Relaxed structures from a DFT study of the reaction Co(iPr-amd)2* → Co(iPr-amd)* + iPr-amd* on Co/Si-terminated CoSi(100) precovered with 5.1 Cl per nm²

They can include metastable forms and reference structures, such as a clean host or a free molecule. Learned potentials proposed many of the starting structures, and made any amorphous part.

A slab (Cl8Co64Si64), relaxed in rev-vdW-DF2 with the first 64 atoms held:
136
Lattice="12.4992 0 0 0 12.4992 0 0 0 27.5" pbc="T T F"
Co 0 2.219 6
Co 6.25 2.219 6
Co 3.125 5.344 6
Co 9.374 5.344 6
Co 0 8.469 6
Co 6.25 8.469 6
Co 3.125 11.594 6
Co 9.374 11.594 6
Si 0.983 0 6.055
Si 7.232 0 6.055
Si 4.107 3.125 6.055
Si 10.357 3.125 6.055
Si 0.983 6.25 6.055
Si 7.232 6.25 6.055
Si 4.107 9.374 6.055
Si 10.357 9.374 6.055
Si 4.687 0.58 6.874
Si 10.937 0.58 6.874
Co 2.468 1.562 6.929
Co 8.718 1.562 6.929
Si 1.562 3.704 6.874
Si 7.812 3.704 6.874
Co 5.593 4.687 6.929
Co 11.842 4.687 6.929
Si 4.687 6.829 6.874
Si 10.937 6.829 6.874
Co 2.468 7.812 6.929
Co 8.718 7.812 6.929
Si 1.562 9.954 6.874
Si 7.812 9.954 6.874
Co 5.593 10.937 6.929
Co 11.842 10.937 6.929
Co 4.687 2.468 8.21
Co 10.937 2.468 8.21
Co 1.562 5.593 8.21
Co 7.812 5.593 8.21
Co 4.687 8.718 8.21
Co 10.937 8.718 8.21
Co 1.562 11.842 8.21
Co 7.812 11.842 8.21
Si 0.58 1.562 8.264
Si 6.829 1.562 8.264
Si 3.704 4.687 8.264
Si 9.954 4.687 8.264
Si 0.58 7.812 8.264
Si 6.829 7.812 8.264
Si 3.704 10.937 8.264
Si 9.954 10.937 8.264
Co 5.344 0 9.138
Co 11.594 0 9.138
Si 3.125 0.983 9.084
Si 9.374 0.983 9.084
Co 2.219 3.125 9.138
Co 8.469 3.125 9.138
Si 0 4.107 9.084
Si 6.25 4.107 9.084
Co 5.344 6.25 9.138
Co 11.594 6.25 9.138
Si 3.125 7.232 9.084
Si 9.374 7.232 9.084
Co 2.219 9.374 9.138
Co 8.469 9.374 9.138
Si 0 10.357 9.084
Si 6.25 10.357 9.084
Co 0.018 2.216 10.429
Co 6.265 2.223 10.419
Co 3.149 5.352 10.415
Co 9.391 5.359 10.421
Co 0.009 8.464 10.422
Co 6.278 8.469 10.421
Co 3.135 11.589 10.412
Co 9.389 11.59 10.416
Si 4.116 3.124 10.492
Si 10.367 3.12 10.482
Si 0.985 6.238 10.488
Si 7.243 6.253 10.483
Si 4.113 9.363 10.474
Si 10.359 9.351 10.503
Si 0.979 12.492 10.486
Si 7.234 12.497 10.468
Si 4.698 0.572 11.317
Si 10.956 0.564 11.327
Co 2.495 1.532 11.3
Co 8.735 1.548 11.307
Si 1.584 3.68 11.298
Si 7.817 3.674 11.327
Co 11.873 4.64 11.335
Co 5.59 4.684 11.325
Si 4.719 6.805 11.323
Si 10.945 6.804 11.336
Co 2.489 7.768 11.338
Si 1.574 9.93 11.306
Si 7.829 9.928 11.311
Co 5.594 10.909 11.331
Co 11.856 10.897 11.341
Co 8.733 7.791 11.385
Co 4.75 2.522 12.626
Co 10.975 2.505 12.601
Co 1.637 5.591 12.582
Co 7.832 5.571 12.559
Co 4.729 8.72 12.562
Co 10.953 8.727 12.633
Co 7.811 11.85 12.553
Co 1.577 11.865 12.585
Si 0.581 1.534 12.841
Si 6.838 1.51 12.777
Si 3.737 4.67 12.845
Si 9.94 4.676 12.78
Si 0.562 7.785 12.766
Si 6.848 7.766 12.823
Si 3.676 10.907 12.755
Si 9.938 10.916 12.75
Si 3.21 0.937 13.449
Co 2.23 3.049 13.396
Co 11.635 6.154 13.41
Co 2.208 9.308 13.422
Si 9.461 0.904 13.472
Co 8.487 2.985 13.491
Si 0.149 4.025 13.544
Si 3.246 7.171 13.534
Co 8.468 9.325 13.506
Si 6.329 10.263 13.513
Co 5.296 12.448 13.454
Co 11.553 12.423 13.464
Si 6.341 4.05 13.559
Co 5.368 6.137 13.561
Si 0.116 10.269 13.551
Si 9.511 7.141 13.719
Cl 7.359 3.348 15.447
Cl 2.46 8.033 15.407
Cl 5.557 11.116 15.396
Cl 11.98 4.898 15.45
Cl 8.716 9.974 15.55
Cl 11.972 11.203 15.454
Cl 5.405 6.298 15.711
Cl 8.982 6.627 15.684
